Computed values

When La on Hf's site next to Ta on Hf's site in HfZrO4 in Pc (polar orthorhombic phase, Hf and Zr in alternate (001) planes, charge 0, atom: Ta with 7 O at 1.88 to 2.24 Å, part of the defect) is calculated with HSE06 ΔSCF on r2SCAN geometries (remark: such values missed their lab check, which had only other elements; the frozen core may make Ta's shifts 10 to 20% too large), the ΔE_B(Ta 4f) relative to Ta_Hf (q = +1) is -0.27 eV.